{"compound": "Pt3B2", "space_group": "R-3c", "system": "Ga substituting for B, 1 in 16", "method": "PBEsol", "substitutional energy [eV]": 0.26}